1. CdInPSe [R3m]: phonons at Γ and the response to a field (r2SCAN) static permittivity, as AMSET was given it 11.6, polar phonon's effective energy 30 meV
2. La$_{6}$WO$_{12}$ [R$\bar{3}$]: r2SCAN's bands fitted to HSE06's (with spin-orbit coupling) band gap of the bands used, in HSE06 with spin-orbit coupling 4.49 eV
3. Nb2W3 [I4/mmm]: r2SCAN+rVV10 width of the hyperbolic range of photon energy 0.00 eV, chroma C* 3, lightness L* 80, redness a* 2, yellowness b* 2, least plasma energy over polarisations 6.48 eV
4. In4SnO8 [C2/m]: HSE theoretical band gap 2.7 eV
5. Ti$_{2}$VO$_{5}$ [C2/c]: HSE volume 11 Å³ per atom
6. MoSi2-type Ti$_{2}$Zn [I4/mmm]: r²SCAN net moment 0.0 μB per atom
7. PtSiSb [Pbca]: Boltzmann equation in r2SCAN+rVV10 share of the lattice thermal conductivity that is tunnelling between modes at 300 K by the Boltzmann equation in r2SCAN 1.00 %, ratio of the best direction's lattice thermal conductivity to the worst's at 300 K by the Boltzmann equation in r2SCAN 1.69, lattice thermal conductivity in its worst direction at 300 K by the Boltzmann equation in r2SCAN 12.53 W/(m K), mean width of the phonons, as a share of their frequency, at 300 K by the Boltzmann equation in r2SCAN 0.50 %, mean lattice thermal conductivity at 300 K by the Boltzmann equation in r2SCAN 16.59 W/(m K), mean lattice thermal conductivity in r2SCAN with dispersion forces at 300 K in grains of 20 nm 3.133 W/(m K)
8. Hf$_{2}$(CN$_{2}$)N$_{2}$ [P$\bar{3}$m1], temperature: 300: HSE lattice thermal conductivity along c at 300 K by the Boltzmann equation in HSE06 3.31 W/(m K)